FeCoPtNi in Pmmm by PBEsol => density of states within about 0.2 eV of the Fermi energy 0.713 states/eV per atom, average electron speed at the Fermi level 3.405 10⁵ m/s, electron spin polarization in an energy window around EF -41.27 %, highest spin moment of any atom 2.844 μ_B
trigonal Ag3CsO2 in P-3m1, trigonal by PET-MAD-S 1.6 (machine-learned potential) (remark: without LO-TO splitting) => highest optical phonon frequency at Γ 518 cm-1